Formula	Symmetry	System	Method	Remark	Ionisation potential, lower of its 2 distinct values [eV]	Ionization potential, higher of its 2 distinct values [eV]
NbLiO$_3$	No. 161	(10-11) surface plane, LiNbO$_3$-type structure, 16.9 Å slab relaxed in a 1×1 surface cell, corrugated cut with the two sides interlocking by 0.60 Å, O-terminated on both faces	DFT-r2SCAN	may depend on the slab's thickness; the slab may have begun to change phase, so it may depend on the thickness; may be a surface state	6.81	8.98